We ran r2SCAN+rVV10 on Si2Se3 (P-31m) (on the lattice of Si2Te3) and found that its spectral reflectance at 589 nm is 30.81 %, its refractive index at 589 nm is 3.328, its absorption index k at 589 nm is 0.713, its refractive index at 193 nm is 1.706 and its absorption index k at 193 nm is 2.038.
When Tl₂GeClBr₃ (Immm) is calculated with rSCAN, the spectral reflectance at 589 nm is 20.32 %, the refractive index at 589 nm is 2.623 and the absorption index k at 193 nm is 1.567.
We ran DFT-PBEsol on the copper silicide Cu₇Si₂ (P-3m1) and found that its spectral reflectance at 589 nm is 48.62 %, its refractive index at 589 nm is 2.530, its absorption index k at 589 nm is 2.690 and its absorption index k at 193 nm is 2.083.
When SiC (P3m1) (under +0.75% shear between [11-20] and [0001]) is calculated with HSE06+BSE, the spectral reflectance at 589 nm is 21.61 % and the refractive index at 589 nm is 2.737. When unstrained SiC (wurtzite, P63mc) is measured, the refractive index is 2.654.